Simulation summary

Within rev-vdW-DF2, the reaction RuCl* → Ru* + Cl* on Ru/Si-terminated CsCl-type RuSi(110) precovered with 14.4 Si per nm² (0.97 nm² cell) (remark: the surface itself rearranges) is found to have a Ru-Cl distance in the transition state (breaking bond) of 2.90 Å, a magnitude of the transition state's imaginary frequency (rigid slab) of 47 cm-1, a net Bader charge on the adsorbate in the transition state of -1.34 e and a zero-point correction to the forward barrier of -0.01 eV.